Calculated properties

optB88-vdW run on ZrSSe in C2/m (remark: without LO-TO splitting) finished: highest phonon wavenumber at q = 0 (without LO–TO splitting) = 306 cm-1